PBEsol gives ordered Cd0.2Zn0.8Se0.8Te0.2 (space group #160) ((11-20)-plane biaxial strain: +1.6%) (remark: without LO-TO splitting) a highest phonon wavenumber at q = 0 (without LO–TO splitting) of 222 1/cm.
PET-OMAD-S (machine-learned potential) gives AlCuPt2 (space group #225) (remark: without LO-TO splitting) a highest phonon wavenumber at q = 0 (without LO–TO splitting) of 278 1/cm.
r2SCAN predicts that CdPbGe2P4 (space group I-4) has a heat of formation of 0.02 eV per atom.
HSE06 predicts that Ca2VN3 (space group C2/c) (on the lattice of Ca2NbN3) has a calculated smallest direct gap of 1.633 eV.
r2SCAN predicts that Ti3ZrHf2N6 (space group #12) (ε = +1.6% along [100], all other strain components zero) has a lowest zone-center optical phonon frequency (negative if imaginary) of 58.11 1/cm.
r2SCAN gives CuAg2GeTe4 (space group #121) a heat of formation of -0.09 eV per atom.
r2SCAN gives WIrGe (space group F-43m) an electron-phonon resistivity at 300 K of 39.2 uOhm cm.
PBEsol+DMFT gives PtFeF6 (space group #148) a largest persistent d-electron local moment in the paramagnet of 3.831 μB and an instantaneous d-shell moment (maximum over sites) of 3.858 μB.
r2SCAN gives ZnMg2O3 (space group #139) a heat of formation of -2.55 eV per atom.
HSE06 predicts that ZrAl2Ga (space group P4/mmm) (remark: doubtful: it includes the strain energy of another functional's geometry) has a heat of formation of -0.52 eV per atom.
PBEsol gives NbWTa4 (space group #123) a DOS within ~0.2 eV of EF of 1.112 states/eV per atom, a polycrystalline shear modulus in the Voigt-Reuss-Hill approximation of 64.80 GPa, an E_Hill of 176.8 GPa, a C11 of 322.6 GPa, a C12 of 163.0 GPa and a C13 of 168.0 GPa.
PBEsol predicts that AlN (space group Fm-3m) (-3% biaxial strain in the (110) plane) has a static dielectric constant of 15.6. Measurements on unstrained AlN (wurtzite, P63mc) find a static permittivity of 8.5 (approximate).